With G0W0@ωB97X-D3(BJ)//ωB97X-D3(BJ), we obtain for gaseous Mo(NMe2)2 (name: bis(dimethylamido)molybdenum) (remark: not checked against measurements) an electron binding energy of occupied level 19, numbered downward from the highest with degenerate levels taken together of 19.7 eV, an electron binding energy of occupied level 20, numbered downward from the highest with degenerate levels taken together of 22.6 eV and an electron binding energy of occupied level 21, numbered downward from the highest with degenerate levels taken together of 26.9 eV.

With G0W0@ωB97X-D3(BJ)//ωB97X-D3(BJ), we obtain for gaseous NiMe2(tmeda) (name: dimethyl(tetramethylethylenediamine)nickel) (remark: not checked against measurements) an electron binding energy of occupied level 19, numbered downward from the highest with degenerate levels taken together of 16.1 eV, an electron binding energy of occupied level 20, numbered downward from the highest with degenerate levels taken together of 16.6 eV, an electron binding energy of occupied level 21, numbered downward from the highest with degenerate levels taken together of 17.3 eV, an electron binding energy of occupied level 22, numbered downward from the highest with degenerate levels taken together of 19.6 eV, an electron binding energy of occupied level 23, numbered downward from the highest with degenerate levels taken together of 19.6 eV and an electron binding energy of occupied level 24, numbered downward from the highest with degenerate levels taken together of 20.2 eV.

Calculations on gaseous Si(OMe)2(OiPr) (name: isopropoxodimethoxosilicon) with G0W0@ωB97X-D3(BJ)//ωB97X-D3(BJ) (remark: not checked against measurements) yield an electron binding energy of occupied level 19, numbered downward from the highest with degenerate levels taken together of 17.9 eV, an electron binding energy of occupied level 20, numbered downward from the highest with degenerate levels taken together of 19.7 eV, an electron binding energy of occupied level 21, numbered downward from the highest with degenerate levels taken together of 22.5 eV, an electron binding energy of occupied level 22, numbered downward from the highest with degenerate levels taken together of 22.6 eV, an electron binding energy of occupied level 23, numbered downward from the highest with degenerate levels taken together of 24.7 eV and an electron binding energy of occupied level 24, numbered downward from the highest with degenerate levels taken together of 30.8 eV.

With G0W0@ωB97X-D3(BJ)//ωB97X-D3(BJ), we obtain for gaseous Mn(iPr-amd)2 (name: bis(N,N'-diisopropylacetamidinato)manganese) (remark: not checked against measurements) an electron binding energy of occupied level 19, numbered downward from the highest with degenerate levels taken together of 12.2 eV, an electron binding energy of occupied level 20, numbered downward from the highest with degenerate levels taken together of 12.5 eV, an electron binding energy of occupied level 21, numbered downward from the highest with degenerate levels taken together of 12.6 eV, an electron binding energy of occupied level 22, numbered downward from the highest with degenerate levels taken together of 13.3 eV, an electron binding energy of occupied level 23, numbered downward from the highest with degenerate levels taken together of 13.5 eV and an electron binding energy of occupied level 24, numbered downward from the highest with degenerate levels taken together of 13.8 eV.

Calculations on gaseous MnCp(CO)2(NH3) (name: amminedicarbonyl(cyclopentadienyl)manganese) with G0W0@ωB97X-D3(BJ)//ωB97X-D3(BJ) (remark: not checked against measurements) yield an electron binding energy of occupied level 19, numbered downward from the highest with degenerate levels taken together of 18.0 eV, an electron binding energy of occupied level 20, numbered downward from the highest with degenerate levels taken together of 18.0 eV, an electron binding energy of occupied level 21, numbered downward from the highest with degenerate levels taken together of 22.5 eV, an electron binding energy of occupied level 22, numbered downward from the highest with degenerate levels taken together of 26.9 eV, an electron binding energy of occupied level 23, numbered downward from the highest with degenerate levels taken together of 28.9 eV and an electron binding energy of occupied level 24, numbered downward from the highest with degenerate levels taken together of 33.1 eV.

With G0W0@ωB97X-D3(BJ)//ωB97X-D3(BJ), we obtain for gaseous Zr(NMe2)3(SMe) (name: tris(dimethylamido)(methanethiolato)zirconium) (remark: not checked against measurements) an electron binding energy of occupied level 19, numbered downward from the highest with degenerate levels taken together of 27.0 eV and an electron binding energy of occupied level 20, numbered downward from the highest with degenerate levels taken together of 35.8 eV.

Calculations on gaseous Cu(nacnac)(NH3) (name: ammine(N,N'-dimethyl-2,4-pentanediiminato)copper) with G0W0@ωB97X-D3(BJ)//ωB97X-D3(BJ) (remark: not checked against measurements) yield an electron binding energy of occupied level 19, numbered downward from the highest with degenerate levels taken together of 15.5 eV, an electron binding energy of occupied level 20, numbered downward from the highest with degenerate levels taken together of 16.2 eV, an electron binding energy of occupied level 21, numbered downward from the highest with degenerate levels taken together of 17.6 eV, an electron binding energy of occupied level 22, numbered downward from the highest with degenerate levels taken together of 17.8 eV, an electron binding energy of occupied level 23, numbered downward from the highest with degenerate levels taken together of 20.4 eV and an electron binding energy of occupied level 24, numbered downward from the highest with degenerate levels taken together of 21.4 eV.